WC gives a 2D sheet of ZrSn2S6 a calculated band gap of 0.9 eV.

r²SCAN gives ordered In0.8Al0.2N (R3m, no. 160) a calculated band gap of 0.3 eV.

optB86b-vdW gives PbHg3SeTe3 (P4/mmm) (at 6 GPa) a calculated band gap of 0.0 eV.

DFT-LDA predicts that MgZn2S3 (P3m1, no. 156) (+2% (0001) biaxial strain) has a calculated band gap of 2.1 eV.

RPBE gives Ti5CN4 (R-3m, no. 166) (lattice parameters set to Hf5CN4 values) a calculated band gap of 0.0 eV.

GGA-PBE gives Ag3Cu3AlSn (Pm, no. 6) (+3.6% (001) biaxial strain) a calculated band gap of 0.0 eV.

SCAN gives ScAl2N3 (P3m1, no. 156) a calculated band gap of 3.3 eV.

GGA-PBE gives TiTaGeSi3 (C2, no. 5) (under 1.5 GPa) a calculated band gap of 0.0 eV.

GGA-PBE predicts that Ru3Pt2 (P-3m1, no. 164) has a calculated band gap of 0.0 eV.

GGA-PBE gives RuNb2CN2 (C2/m) (at 8 GPa) a calculated band gap of 0.0 eV.

GGA-PBE predicts that InBNP (P3m1, no. 156) (lattice parameters set to GaBNP values) has a calculated band gap of 0.3 eV.

DFT-LDA predicts that Sr2HfSnO6 (Fm-3m) has a calculated band gap of 3.6 eV.

GGA-PBE predicts that Ba2TiTaO6 (P4/mmm, no. 123) (-2.25% (001) biaxial strain) has a calculated band gap of 0.0 eV.

GGA-PBE predicts that TaNbO5 (P2/m, no. 10) has a calculated band gap of 1.7 eV.

DFT-LDA gives paraelectric LiNbO3 (R-3c) a calculated band gap of 2.6 eV. In experiments on LiNbO3 (R3c), the optical gap is 3.78 eV (single crystal, indirect, non-reduced crystal, optical absorption).

GGA-PBE gives Cs2CuBiF6 (P4/mmm, no. 123) (remark: doubtful: the gap is so narrow that the bands may be crossed or inverted) a calculated band gap of 0.1 eV.